Computed values

formula  space group  method  formation energy per atom [eV per atom]
InAlO3  P63/mmc  r2SCAN  -2.55
PbSn4Te5  I4/mmm  r2SCAN+rVV10  -0.33
Cd2ZnSe3  Cc  r2SCAN+rVV10  -0.76
WBe16Sn7Ge8As32  P-4  r2SCAN  -0.20
Ag16Ga8Al8OSe31  P1  r2SCAN  -0.66
Hg27PS26  F-43m  HSEsol  -0.23
Dy2SnS5  Pbam  r2SCAN  -1.67
Po2TeSe6  C2/m  r2SCAN+D4  -0.08
Ti3Ni2Zn3  P-62m  r2SCAN  -0.31
Cs2Pt  P63/mmc  r2SCAN  -0.08
Ba2Mg3Si4  C2/m  r2SCAN  -0.35
Sc4FeGa12  Im-3m  r2SCAN  -0.48